Simulation summary

Q: What does r²SCAN give for O_i in a melt-quenched a-InGaZnO4 model, dT/dt = -3 K/ps during the quench (charge 0, as a peroxide ion, with O bonded to Ga at 2.01 Å, In at 2.19 Å, In at 2.30 Å, and O bonded to Zn at 1.96 Å, In at 2.42 Å) (remark: a learned potential made the glass)?
A: The O-O bond length is 1.465 Å, the highest harmonic wavenumber of the defect's atoms, with the host held is 870 cm-1 and the mean Bader charge of that O is -0.72 e.